## Hf3CB2 (I4/mmm)
DFT-PBEsol results
basal-plane ρλ: 8.724 10⁻¹⁶ Ω m²
out-of-plane (c-axis) ρλ product: 9.447 10⁻¹⁶ Ω m²
ν (Hill average): 0.248
speed of sound (longitudinal, polycrystalline): 5.481 km s⁻¹
isotropic aggregate VS: 3.173 km s⁻¹
elastic-constant Debye temperature TD: 444.2 K

## BaSr (P-3m1)
DFT-r2SCAN results
basal-plane ρλ: 31.07 10⁻¹⁶ Ω m²
out-of-plane (c-axis) ρλ product: 37.81 10⁻¹⁶ Ω m²

## NiAu2In (P4/mmm)
DFT-r2SCAN results
basal-plane ρλ: 9.066 10⁻¹⁶ Ω m²
out-of-plane (c-axis) ρλ product: 9.862 10⁻¹⁶ Ω m²

## LaZnIn2 (P4/mmm)
DFT-r2SCAN results
basal-plane ρλ: 17.09 10⁻¹⁶ Ω m²
out-of-plane (c-axis) ρλ product: 18.57 10⁻¹⁶ Ω m²

## NiRhAl2 (P3m1), on the lattice of NiCuAl2
DFT-PBEsol results
basal-plane ρλ: 7.362 10⁻¹⁶ Ω m²
out-of-plane (c-axis) ρλ product: 17.18 10⁻¹⁶ Ω m²

## La2Cu2GeGa (P-6m2)
DFT-PBEsol results
basal-plane ρλ: 14.44 10⁻¹⁶ Ω m²
out-of-plane (c-axis) ρλ product: 23.05 10⁻¹⁶ Ω m²
ν (Hill average): 0.331
speed of sound (longitudinal, polycrystalline): 4.086 km s⁻¹
isotropic aggregate VS: 2.053 km s⁻¹
elastic-constant Debye temperature TD: 246.4 K

## LaPdGa (P-6m2)
DFT-r2SCAN results
basal-plane ρλ: 12.56 10⁻¹⁶ Ω m²
out-of-plane (c-axis) ρλ product: 11.62 10⁻¹⁶ Ω m²

## ZrRuNiSi2 (I-4m2)
DFT-PBEsol results
basal-plane ρλ: 15.42 10⁻¹⁶ Ω m²
out-of-plane (c-axis) ρλ product: 8.748 10⁻¹⁶ Ω m²
ν (Hill average): 0.284
speed of sound (longitudinal, polycrystalline): 6.798 km s⁻¹
isotropic aggregate VS: 3.732 km s⁻¹
elastic-constant Debye temperature TD: 510.6 K

## Ca2Rh3P (R-3m)
DFT-PBEsol results
basal-plane ρλ: 17.09 10⁻¹⁶ Ω m²
out-of-plane (c-axis) ρλ product: 12.02 10⁻¹⁶ Ω m²
ν (Hill average): 0.320
speed of sound (longitudinal, polycrystalline): 5.478 km s⁻¹
isotropic aggregate VS: 2.816 km s⁻¹
elastic-constant Debye temperature TD: 369.9 K

## Zr2PdIn (P4/mmm)
DFT-r2SCAN results
basal-plane ρλ: 11.69 10⁻¹⁶ Ω m²
out-of-plane (c-axis) ρλ product: 13.95 10⁻¹⁶ Ω m²

## HfZrTiN3 (P3m1)
DFT-PBEsol results
basal-plane ρλ: 7.927 10⁻¹⁶ Ω m²
out-of-plane (c-axis) ρλ product: 8.735 10⁻¹⁶ Ω m²
ν (Hill average): 0.242
speed of sound (longitudinal, polycrystalline): 7.426 km s⁻¹
isotropic aggregate VS: 4.333 km s⁻¹
elastic-constant Debye temperature TD: 646.1 K

## ZrRuZn2 (P4/mmm)
DFT-r2SCAN results
basal-plane ρλ: 7.996 10⁻¹⁶ Ω m²
out-of-plane (c-axis) ρλ product: 13.66 10⁻¹⁶ Ω m²